Calculated properties

crystal  symmetry  system  theory  remark  highest phonon wavenumber at q = 0 (without LO–TO splitting) [1/cm]
rhombohedral titanium(I) fluoride (TiF)  #166  pressure: 1.5 GPa  HSE06+D3(BJ)  without LO-TO splitting  576
tetragonal Zr5Nb3 intermetallic  #123  -  DFT (PBEsol)  without LO-TO splitting  182
tetragonal MoV4 intermetallic  #87  -  DFT (r2SCAN)  without LO-TO splitting  268
BeZn4S5  I-4m2  -  BEEF-vdW  without LO-TO splitting  543
inverse perovskite InLa3O  -  -  SevenNet-l3i5 (machine-learned potential)  without LO-TO splitting  261
hexagonal Cu3Ge2Sc3Si  #189  -  hybrid DFT (HSE06)  without LO-TO splitting  303
orthorhombic Ag3Al intermetallic  #65  -  AM05  without LO-TO splitting  238
rhombohedral NaLaSn2O6 (sodium lanthanum tin oxide)  #146  constrained to the NaLaTi2O6 lattice  DFT (PBEsol)  without LO-TO splitting  865